Within r²SCAN+D3(BJ)-ATM, Pt$_{2}$TiS$_{3}$Se$_{3}$ (Cm, #8) (-0.75% biaxial strain in the (001) plane) is found to have a strain energy per atom of 1.234 meV per atom and a mean biaxial stress (tension positive) of -1.281 GPa.

GaW (Cmcm, #63) was studied in LDA, where its formation energy from the elements equals 0.19 eV atom⁻¹.

Zn$_{3}$Mg$_{2}$Se$_{4}$Te (R3m, #160) (-3.6% uniaxial strain along [1-100]) was studied in HSE06, where its mean ε$_{trans}$ equals 1.105 %.

Nb$_{5}$VN$_{6}$ (R32, #155) was studied in PBEsol, where its electronic density of states near the Fermi level (within about 0.4 eV) equals 0.175 states/eV per atom, its Hill shear modulus equals 225.5 GPa, its polycrystalline Young's modulus (Hill) equals 553.2 GPa, its single-crystal elastic constant C11 equals 595.9 GPa, its single-crystal elastic constant C12 equals 222.3 GPa and its single-crystal elastic constant C13 equals 148.0 GPa.

NbTaSi$_{2}$C$_{4}$ (P3m1, #156) was studied in PBEsol, where its formation energy from the elements equals 0.11 eV atom⁻¹.

Within r2SCAN, Pb$_{2}$BeMgAs$_{4}$ (I$\bar{4}$, #82) is found to have a formation energy from the elements of -0.18 eV atom⁻¹.

Within r2SCAN, Cu$_{3}$HfS$_{4}$ (I$\bar{4}$2m, #121) is found to have an electronic density of states near the Fermi level (within about 0.2 eV) of 1.070 states/eV per atom.

SnCr$_{2}$ (I4/mmm, #139) was studied in LDA, where its lowest optical phonon frequency at Γ (imaginary shown as negative) equals 171.3 cm-1.